{"formula": "amorphous SiO2 with 4.1 OH per nm², carrying the product of O-H* + RuCp2 → O-Ru(C5H5)* + CpH", "case": "reaction Ru(C5H5)* + H2 → RuH* + CpH, 1.45 nm² cell, gas at 10 Pa", "xc": "transition-state theory on rev-vdW-DF2//r2SCAN+rVV10", "remark": "not checked against measurements; a lower path may exist; a structure isn't fully relaxed; one patch of a glass that a learned potential made; the precursor's own reaction is doubtful; the slab has a lower form", "Arrhenius activation energy of the reaction from the adsorbed state (250 °C) [eV]": 1.32, "log10 of the rate constant of the reaction from the adsorbed state in s⁻¹ (250 °C)": -0.3, "log10 of the reverse rate constant in s⁻¹ (250 °C)": 5.4, "log10 of the forward rate per site in s⁻¹, ignoring the reverse reaction (250 °C)": -8.2}